Calculated properties

According to hybrid DFT (HSE06), Ti substituting for B (Ti_B) in c-BN (charge -1, spin 1, about Td symmetry, nucleus: B with 4 N at 1.49 to 1.59 Å, 2.61 Å from the atom with the most spin, mean of 12 alike) (remark: in a test radical the isotropic part was over 25% off the all-electron value) has an isotropic component of the boron-11 hyperfine interaction of 7.01 MHz and a ¹¹B anisotropic hyperfine constant b (A∥ = a + 2b) of 1.09 MHz.